{"compound": "Ge2TeZr5", "space_group": "No. 140", "method": "DFT-r2SCAN", "number of 4d electrons per zirconium atom in filled states": 3.2, "zirconium 4d band centre (filled states only, Fermi level at zero) [eV]": -1.67, "number of 4s electrons per germanium atom in filled states": 1.3, "germanium 4s band centre (filled states only, Fermi level at zero) [eV]": -8.97, "number of 4p electrons per germanium atom in filled states": 3.0, "germanium 4p band centre (filled states only, Fermi level at zero) [eV]": -2.88}
{"compound": "Au3Zn13", "space_group": "Amm2", "method": "DFT-r2SCAN", "number of 5d electrons per gold atom in filled states": 9.8, "gold 5d band centre (filled states only, Fermi level at zero) [eV]": -5.46, "number of 3d electrons per zinc atom in filled states": 10, "zinc 3d band centre (filled states only, Fermi level at zero) [eV]": -7.98}
{"compound": "Ag3AlCa2Ge4", "space_group": "No. 115", "method": "DFT-r2SCAN", "number of 4d electrons per silver atom in filled states": 9.8, "silver 4d band centre (filled states only, Fermi level at zero) [eV]": -5.55, "number of 3p electrons per aluminum atom in filled states": 2.2, "aluminum 3p band centre (filled states only, Fermi level at zero) [eV]": -4.52, "number of 4s electrons per germanium atom in filled states": 1.6, "germanium 4s band centre (filled states only, Fermi level at zero) [eV]": -8.57}
{"compound": "K2Sn(OH)6", "space_group": "R-3", "method": "DFT-r2SCAN", "number of 3p electrons per potassium atom in filled states": 6.0, "occupied K 3p band centre relative to the VBM [eV]": -10.87, "number of 5s electrons per tin atom in filled states": 0.7, "occupied Sn 5s band centre relative to the VBM [eV]": -6.19, "number of 5p electrons per tin atom in filled states": 1.0, "occupied Sn 5p band centre relative to the VBM [eV]": -3.61}
{"compound": "Tl2CeSe2Cl2", "space_group": "I4/mmm", "method": "r2SCAN+rVV10", "number of 4p electrons per selenium atom in filled states": 4.4, "occupied Se 4p band centre relative to the VBM [eV]": -1.59, "number of 3p electrons per chlorine atom in filled states": 5.4, "occupied Cl 3p band centre relative to the VBM [eV]": -2.74}
{"compound": "Ag2GaInS4", "space_group": "No. 82", "method": "DFT-r2SCAN", "number of 4d electrons per silver atom in filled states": 9.8, "occupied Ag 4d band centre relative to the VBM [eV]": -2.88, "number of 5s electrons per indium atom in filled states": 0.9, "occupied In 5s band centre relative to the VBM [eV]": -6.68, "number of 5p electrons per indium atom in filled states": 1.5, "number of 4s electrons per gallium atom in filled states": 1.0}
{"compound": "O8RuSr4Ti", "space_group": "No. 65", "method": "DFT-r2SCAN", "number of 3d electrons per titanium atom in filled states": 2.0, "occupied Ti 3d band centre relative to the VBM [eV]": -5.05, "number of 4d electrons per ruthenium atom in filled states": 5.9, "occupied Ru 4d band centre relative to the VBM [eV]": -4.52, "number of 2p electrons per oxygen atom in filled states": 5.1, "occupied O 2p band centre relative to the VBM [eV]": -4.08}
{"compound": "HfRhTe4", "space_group": "No. 10", "method": "r2SCAN+rVV10", "number of 4d electrons per rhodium atom in filled states": 8.3, "rhodium 4d band centre (filled states only, Fermi level at zero) [eV]": -2.69, "number of 5d electrons per hafnium atom in filled states": 2.9, "number of 5s electrons per tellurium atom in filled states": 1.8, "tellurium 5s band centre (filled states only, Fermi level at zero) [eV]": -11.26, "number of 5p electrons per tellurium atom in filled states": 4.2}
{"compound": "CoFeHfSc", "space_group": "No. 99", "method": "DFT-r2SCAN", "number of 3d electrons per scandium atom in filled states": 1.9, "scandium 3d band centre (filled states only, Fermi level at zero) [eV]": -1.81, "number of 5d electrons per hafnium atom in filled states": 3.2, "hafnium 5d band centre (filled states only, Fermi level at zero) [eV]": -2.41, "number of 3d electrons per iron atom in filled states": 7.0, "iron 3d band centre (filled states only, Fermi level at zero) [eV]": -1.42}
{"compound": "F5Ni3O", "space_group": "No. 38", "method": "r2SCAN+U", "number of 3d electrons per nickel atom in filled states": 8.1, "occupied Ni 3d band centre relative to the VBM [eV]": -2.51, "number of 2p electrons per oxygen atom in filled states": 4.8, "occupied O 2p band centre relative to the VBM [eV]": -3.12, "number of 2p electrons per fluorine atom in filled states": 5.7, "occupied F 2p band centre relative to the VBM [eV]": -3.86}
{"compound": "Ca2Cu3ZnAs4", "space_group": "P-4m2", "method": "DFT-r2SCAN", "number of 3d electrons per copper atom in filled states": 9.7, "copper 3d band centre (filled states only, Fermi level at zero) [eV]": -3.48, "number of 3d electrons per zinc atom in filled states": 10, "zinc 3d band centre (filled states only, Fermi level at zero) [eV]": -8.17, "number of 4s electrons per arsenic atom in filled states": 1.8, "arsenic 4s band centre (filled states only, Fermi level at zero) [eV]": -11.56}
{"compound": "AgAs2KSi", "space_group": "No. 67", "method": "r2SCAN+rVV10", "number of 3p electrons per potassium atom in filled states": 6.0, "occupied K 3p band centre relative to the VBM [eV]": -15.19, "number of 4d electrons per silver atom in filled states": 9.8, "occupied Ag 4d band centre relative to the VBM [eV]": -4.46, "number of 3p electrons per silicon atom in filled states": 2.4, "number of 4s electrons per arsenic atom in filled states": 1.7}
{"compound": "ScSr3Zn4", "space_group": "No. 123", "method": "DFT-r2SCAN", "number of 3d electrons per scandium atom in filled states": 2.1, "scandium 3d band centre (filled states only, Fermi level at zero) [eV]": -1.29, "number of 3d electrons per zinc atom in filled states": 10, "zinc 3d band centre (filled states only, Fermi level at zero) [eV]": -7.23}
{"compound": "C12H8Cl2N4Ni", "space_group": "P21/c", "method": "r2SCAN+rVV10", "number of 1s electrons per hydrogen atom in filled states": 0.7, "occupied H 1s band centre relative to the VBM [eV]": -6.45, "number of 3p electrons per chlorine atom in filled states": 5.6, "occupied Cl 3p band centre relative to the VBM [eV]": -2.19}
{"compound": "Cl6KMnPb", "space_group": "No. 15", "method": "r2SCAN+U+rVV10", "number of 3p electrons per potassium atom in filled states": 6.0, "occupied K 3p band centre relative to the VBM [eV]": -11.74, "number of 6s electrons per lead atom in filled states": 2.0, "occupied Pb 6s band centre relative to the VBM [eV]": -5.82, "number of 6p electrons per lead atom in filled states": 1.2, "number of 3d electrons per manganese atom in filled states": 5.0}
{"compound": "CrFr4S4", "space_group": "No. 137", "method": "r2SCAN+rVV10", "number of 3d electrons per chromium atom in filled states": 4.8, "occupied Cr 3d band centre relative to the VBM [eV]": -2.48, "number of 3p electrons per sulfur atom in filled states": 5.0, "occupied S 3p band centre relative to the VBM [eV]": -2.00}
{"compound": "Br6ClCs2Sb", "space_group": "No. 225", "method": "r2SCAN+rVV10", "number of 5p electrons per cesium atom in filled states": 6.0, "occupied Cs 5p band centre relative to the VBM [eV]": -7.67, "number of 5s electrons per antimony atom in filled states": 1.5, "occupied Sb 5s band centre relative to the VBM [eV]": -9.88, "number of 5p electrons per antimony atom in filled states": 2.4, "number of 4p electrons per bromine atom in filled states": 5.4}
{"compound": "Ca2MgPt3Al4", "space_group": "P-4m2", "method": "DFT-r2SCAN", "number of 5d electrons per platinum atom in filled states": 9.2, "platinum 5d band centre (filled states only, Fermi level at zero) [eV]": -3.82, "number of 3p electrons per aluminum atom in filled states": 2.5, "aluminum 3p band centre (filled states only, Fermi level at zero) [eV]": -3.08}
{"compound": "MoSe2Te6W3", "space_group": "No. 187", "method": "r2SCAN+rVV10", "number of 5d electrons per tungsten atom in filled states": 5.2, "occupied W 5d band centre relative to the VBM [eV]": -2.49, "number of 4d electrons per molybdenum atom in filled states": 5.2, "occupied Mo 4d band centre relative to the VBM [eV]": -3.27, "number of 5s electrons per tellurium atom in filled states": 1.8, "occupied Te 5s band centre relative to the VBM [eV]": -11.45}
{"compound": "LaZn2Al", "space_group": "Cmcm", "method": "DFT-r2SCAN", "number of 3p electrons per aluminum atom in filled states": 2.8, "aluminum 3p band centre (filled states only, Fermi level at zero) [eV]": -2.24}
{"compound": "RhS3TlU", "space_group": "No. 63", "method": "DFT-r2SCAN", "number of 6s electrons per thallium atom in filled states": 1.9, "thallium 6s band centre (filled states only, Fermi level at zero) [eV]": -5.06, "number of 6p electrons per thallium atom in filled states": 0.9, "number of 4d electrons per rhodium atom in filled states": 8.1, "rhodium 4d band centre (filled states only, Fermi level at zero) [eV]": -2.45, "number of 6d electrons per uranium atom in filled states": 2.7}
{"compound": "(NH4)2Cd3(SO4)3(OH)2·2H2O", "space_group": "No. 36", "method": "r2SCAN+rVV10", "number of 2p electrons per nitrogen atom in filled states": 4.2, "occupied N 2p band centre relative to the VBM [eV]": -7.32, "number of 1s electrons per hydrogen atom in filled states": 0.4, "occupied H 1s band centre relative to the VBM [eV]": -7.27, "number of 4d electrons per cadmium atom in filled states": 10, "occupied Cd 4d band centre relative to the VBM [eV]": -5.78}
{"compound": "C6H9NO4", "space_group": "No. 19", "method": "r2SCAN+rVV10", "number of 2p electrons per nitrogen atom in filled states": 3.6, "occupied N 2p band centre relative to the VBM [eV]": -4.93}
{"compound": "KYCl4", "space_group": "P2/c", "method": "r2SCAN+rVV10", "number of 3p electrons per potassium atom in filled states": 6.0, "occupied K 3p band centre relative to the VBM [eV]": -10.99, "number of 4d electrons per yttrium atom in filled states": 1.6, "number of 3p electrons per chlorine atom in filled states": 5.5, "occupied Cl 3p band centre relative to the VBM [eV]": -1.33}
{"compound": "Mn2PPd8", "space_group": "No. 71", "method": "DFT-r2SCAN", "number of 3d electrons per manganese atom in filled states": 5.4, "manganese 3d band centre (filled states only, Fermi level at zero) [eV]": -3.01, "number of 4d electrons per palladium atom in filled states": 9.3, "palladium 4d band centre (filled states only, Fermi level at zero) [eV]": -2.88, "number of 3p electrons per phosphorus atom in filled states": 3.4, "phosphorus 3p band centre (filled states only, Fermi level at zero) [eV]": -5.36}
{"compound": "C3H4N4", "space_group": "No. 14", "method": "r2SCAN+rVV10", "number of 2p electrons per carbon atom in filled states": 2.3, "occupied C 2p band centre relative to the VBM [eV]": -5.79, "number of 1s electrons per hydrogen atom in filled states": 0.6, "occupied H 1s band centre relative to the VBM [eV]": -6.94, "number of 2p electrons per nitrogen atom in filled states": 3.6, "occupied N 2p band centre relative to the VBM [eV]": -4.55}
{"compound": "Y5Sn11", "space_group": "Immm", "method": "DFT-r2SCAN", "number of 4d electrons per yttrium atom in filled states": 2.3, "yttrium 4d band centre (filled states only, Fermi level at zero) [eV]": -2.23, "number of 5s electrons per tin atom in filled states": 1.4, "tin 5s band centre (filled states only, Fermi level at zero) [eV]": -7.21, "number of 5p electrons per tin atom in filled states": 2.6, "tin 5p band centre (filled states only, Fermi level at zero) [eV]": -2.75}
{"compound": "Al3Ge2Mg3Rh", "space_group": "No. 189", "method": "DFT-r2SCAN", "number of 4d electrons per rhodium atom in filled states": 8.7, "rhodium 4d band centre (filled states only, Fermi level at zero) [eV]": -2.78, "number of 3p electrons per aluminum atom in filled states": 2.4, "aluminum 3p band centre (filled states only, Fermi level at zero) [eV]": -3.80, "number of 4s electrons per germanium atom in filled states": 1.5, "germanium 4s band centre (filled states only, Fermi level at zero) [eV]": -8.58}
{"compound": "AlSbTi6", "space_group": "No. 38", "method": "DFT-r2SCAN", "number of 3d electrons per titanium atom in filled states": 3.0, "titanium 3d band centre (filled states only, Fermi level at zero) [eV]": -1.29, "number of 3p electrons per aluminum atom in filled states": 2.7, "aluminum 3p band centre (filled states only, Fermi level at zero) [eV]": -2.29, "number of 5s electrons per antimony atom in filled states": 1.5, "antimony 5s band centre (filled states only, Fermi level at zero) [eV]": -10.81}
{"compound": "Hg3S2I2", "space_group": "Imma", "method": "r2SCAN+rVV10", "number of 5d electrons per mercury atom in filled states": 9.9, "occupied Hg 5d band centre relative to the VBM [eV]": -6.09, "number of 3p electrons per sulfur atom in filled states": 4.7, "occupied S 3p band centre relative to the VBM [eV]": -2.60, "number of 5p electrons per iodine atom in filled states": 5.6, "occupied I 5p band centre relative to the VBM [eV]": -1.00}
{"compound": "Au2P7", "space_group": "No. 12", "method": "DFT-r2SCAN", "number of 5d electrons per gold atom in filled states": 9.6, "occupied Au 5d band centre relative to the VBM [eV]": -4.75, "number of 3p electrons per phosphorus atom in filled states": 3.4, "occupied P 3p band centre relative to the VBM [eV]": -5.16}
{"compound": "Ag2CuZn3", "space_group": "No. 65", "method": "DFT-r2SCAN", "number of 3d electrons per copper atom in filled states": 9.8, "copper 3d band centre (filled states only, Fermi level at zero) [eV]": -3.35, "number of 4d electrons per silver atom in filled states": 9.9, "silver 4d band centre (filled states only, Fermi level at zero) [eV]": -5.44, "number of 3d electrons per zinc atom in filled states": 10, "zinc 3d band centre (filled states only, Fermi level at zero) [eV]": -7.80}